DFT results

- ordered KMgSb0.5P0.5 [P21/m, No. 11], superlattice with 2/2 periodicity: PET-OMAD-S (machine-learned potential) B0 25 GPa
- ordered SnPtS2Te0.5Se1.5 [Cm, No. 8]: r2SCAN+D3(BJ) hole effective mass mh* harmonically averaged over directions 0.748 m_e, ω_max(Γ) of the simulation cell 313.4 cm-1, enthalpy of mixing ΔH_mix from the P2/m end members SnPtS2Te2 and SnPtS2Se2 2.832 meV atom⁻¹
- half-Heusler NbIrGe: hybrid DFT (HSE06) average electron effective mass 0.26 m_e
- K2BiIO6 [Fm-3m]: GW (G₀W₀@HSE06) calculated direct band gap 4.028 eV